Calculated properties

SG4 predicts that Se substituting for P (site 1 of 2) in La5P4S in C2/m (1 in 12) (remark: doubtful: it includes the strain energy of another functional's geometry) has a substitution energy of -1.17 eV. PET-OMat-S (machine-learned potential) predicts that Sr-site La in SrCuIn3 in No. 107 (1 in 5) has a substitution energy of -0.40 eV.